Calculated properties

Task: estimate the r2SCAN result for Ti diffusion along the coincidence interface of Cu(111) with Ti-terminated TiN(111) (4:3 coincidence cell, rotation angle 30°, TiN strained by -2.4% and -2.4%) (remark: this method missed its lab check; an idealized interface).
Answer: segregation energy relative to the most stable site in bulk Cu (negative = favourable) -0.25 eV

Task: estimate the r2SCAN result for Ti diffusion along the coincidence interface of Cu(111) with Si-terminated 3C-SiC(111) (matched at 13:9 surface cells, rotated by 13.9°, SiC strained by -1.4% and -1.4%) (remark: this method missed its lab check; an idealized interface).
Answer: segregation energy relative to the most stable site in bulk Cu (negative = favourable) -0.95 eV

Task: estimate the RPBE result for N at the Σ19 (331)[1$\bar{1}$0] symmetric tilt CSL boundary in fcc Cu (areal solute density 0.9 atoms/nm²) (remark: the same calculation in r2SCAN missed its lab check).
Answer: lowest segregation energy E$_{seg}$,min with respect to the most stable solute site in bulk Cu (negative if bound) -0.48 eV